With r2SCAN, we obtain for MgRh2B in Pmma an electrons per atom (filled shells, Rh 4d) of 8.4, a band centre from the Fermi level (filled shells, Rh 4d) of -2.76 eV, an electrons per atom (filled shells, B 2p) of 2.4 and a band centre from the Fermi level (filled shells, B 2p) of -4.56 eV.
With r2SCAN+rVV10, we obtain for Y<sub>6</sub>Sb<sub>2</sub>PTe<sub>3</sub> in C2/m, No. 12 an electrons per atom (filled shells, Y 4d) of 2.1, an electrons per atom (filled shells, Sb 5s) of 1.5, a band centre from the Fermi level (filled shells, Sb 5s) of -9.89 eV, an electrons per atom (filled shells, Sb 5p) of 3.9, a band centre from the Fermi level (filled shells, Sb 5p) of -2.95 eV and an electrons per atom (filled shells, P 3p) of 3.9.
With r2SCAN, we obtain for Sn<sub>2</sub>InAgSr in I-4m2, No. 119 an electrons per atom (filled shells, Sn 5s) of 1.4, a band centre from the Fermi level (filled shells, Sn 5s) of -7.97 eV, an electrons per atom (filled shells, Sn 5p) of 3.2 and a band centre from the Fermi level (filled shells, Sn 5p) of -3.03 eV.
With r2SCAN, we obtain for In<sub>9</sub>Pd<sub>2</sub>Ca<sub>3</sub> in Immm, No. 71 an electrons per atom (filled shells, Pd 4d) of 9.4, a band centre from the Fermi level (filled shells, Pd 4d) of -2.96 eV, an electrons per atom (filled shells, In 5s) of 1.1, a band centre from the Fermi level (filled shells, In 5s) of -5.93 eV, an electrons per atom (filled shells, In 5p) of 2.4 and a band centre from the Fermi level (filled shells, In 5p) of -2.87 eV.
Calculations on C<sub>4</sub>H<sub>9</sub>FeN<sub>2</sub>O<sub>2</sub>S in C2/m, No. 12 with r2SCAN+rVV10 yield an electrons per atom (filled shells, N 2p) of 2.9, a band centre from the valence band top (filled shells, N 2p) of -6.50 eV, an electrons per atom (filled shells, H 1s) of 0.6, a band centre from the valence band top (filled shells, H 1s) of -4.73 eV, an electrons per atom (filled shells, Fe 3d) of 6.5 and a band centre from the valence band top (filled shells, Fe 3d) of -1.80 eV.
Calculations on SnPtSr<sub>2</sub> in P2<sub>1</sub>/m, No. 11 with r2SCAN yield an electrons per atom (filled shells, Pt 5d) of 9.4, a band centre from the Fermi level (filled shells, Pt 5d) of -2.81 eV, an electrons per atom (filled shells, Sn 5s) of 1.6, a band centre from the Fermi level (filled shells, Sn 5s) of -7.38 eV, an electrons per atom (filled shells, Sn 5p) of 3.8 and a band centre from the Fermi level (filled shells, Sn 5p) of -1.89 eV.
With r2SCAN+rVV10, we obtain for La<sub>4</sub>Sr<sub>2</sub>Sb<sub>3</sub>O<sub>2</sub> in I4/mmm, No. 139 an electrons per atom (filled shells, La 5d) of 1.9, a band centre from the Fermi level (filled shells, La 5d) of -2.73 eV, an electrons per atom (filled shells, La 4f) of 0.2, a band centre from the Fermi level (filled shells, La 4f) of -2.76 eV, an electrons per atom (filled shells, Sb 5s) of 1.6 and a band centre from the Fermi level (filled shells, Sb 5s) of -9.35 eV.
Calculations on K2NaRhF6 in Fm-3m with r2SCAN yield an electrons per atom (filled shells, K 3p) of 6.0, a band centre from the valence band top (filled shells, K 3p) of -12.30 eV, an electrons per atom (filled shells, Rh 4d) of 7.1, a band centre from the valence band top (filled shells, Rh 4d) of -1.88 eV, an electrons per atom (filled shells, F 2p) of 5.7 and a band centre from the valence band top (filled shells, F 2p) of -4.11 eV.
With r2SCAN, we obtain for GaZn<sub>4</sub>Cu<sub>3</sub>La<sub>2</sub> in P-4m2, No. 115 an electrons per atom (filled shells, La 5d) of 2.6, a band centre from the Fermi level (filled shells, La 5d) of -2.16 eV, an electrons per atom (filled shells, La 4f) of 0.2, a band centre from the Fermi level (filled shells, La 4f) of -1.56 eV, an electrons per atom (filled shells, Cu 3d) of 9.8 and a band centre from the Fermi level (filled shells, Cu 3d) of -3.07 eV.
Calculations on IrNi<sub>2</sub>Si in P4/mmm, No. 123 with r2SCAN yield an electrons per atom (filled shells, Ni 3d) of 8.8, a band centre from the Fermi level (filled shells, Ni 3d) of -2.13 eV, an electrons per atom (filled shells, Ir 5d) of 8.1, a band centre from the Fermi level (filled shells, Ir 5d) of -3.55 eV, an electrons per atom (filled shells, Si 3p) of 2.9 and a band centre from the Fermi level (filled shells, Si 3p) of -5.26 eV.
Calculations on GaBaF<sub>5</sub> in P2<sub>1</sub>, No. 4 with r2SCAN yield an electrons per atom (filled shells, Ba 5p) of 5.9, a band centre from the valence band top (filled shells, Ba 5p) of -8.51 eV, an electrons per atom (filled shells, Ga 4s) of 0.4, a band centre from the valence band top (filled shells, Ga 4s) of -4.87 eV, an electrons per atom (filled shells, Ga 4p) of 0.6 and a band centre from the valence band top (filled shells, Ga 4p) of -2.97 eV.
Calculations on K(IF5)2(HF2) in I4/mcm with r2SCAN yield an electrons per atom (filled shells, K 3p) of 6.0, a band centre from the valence band top (filled shells, K 3p) of -9.73 eV, an electrons per atom (filled shells, H 1s) of 0.3, a band centre from the valence band top (filled shells, H 1s) of -5.18 eV, an electrons per atom (filled shells, I 5p) of 1.8 and a band centre from the valence band top (filled shells, I 5p) of -5.87 eV.
With r2SCAN+rVV10, we obtain for In<sub>4</sub>As<sub>3</sub>S in I-42m, No. 121 an electrons per atom (filled shells, In 5s) of 1.1, a band centre from the Fermi level (filled shells, In 5s) of -6.96 eV, an electrons per atom (filled shells, In 5p) of 1.6, an electrons per atom (filled shells, As 4s) of 1.5, a band centre from the Fermi level (filled shells, As 4s) of -12.02 eV and an electrons per atom (filled shells, As 4p) of 3.7.
Calculations on Sn<sub>2</sub>VZr<sub>8</sub> in Immm, No. 71 with r2SCAN yield an electrons per atom (filled shells, Sn 5p) of 3.0 and a band centre from the Fermi level (filled shells, Sn 5p) of -2.89 eV.
With r2SCAN, we obtain for AuCuF<sub>4</sub> in I4/mcm, No. 140 an electrons per atom (filled shells, Cu 3d) of 9.5, a band centre from the Fermi level (filled shells, Cu 3d) of -0.86 eV, an electrons per atom (filled shells, Au 5d) of 8.9, a band centre from the Fermi level (filled shells, Au 5d) of -3.91 eV, an electrons per atom (filled shells, F 2p) of 5.6 and a band centre from the Fermi level (filled shells, F 2p) of -5.20 eV.
Calculations on PuLaLi<sub>2</sub>O<sub>2</sub>Se<sub>2</sub> in P4mm, No. 99 with r2SCAN yield an electrons per atom (filled shells, La 5d) of 1.2, a band centre from the valence band top (filled shells, La 5d) of -4.39 eV, an electrons per atom (filled shells, La 4f) of 0.2, a band centre from the valence band top (filled shells, La 4f) of -3.56 eV, an electrons per atom (filled shells, Pu 6d) of 1.3 and a band centre from the valence band top (filled shells, Pu 6d) of -4.32 eV.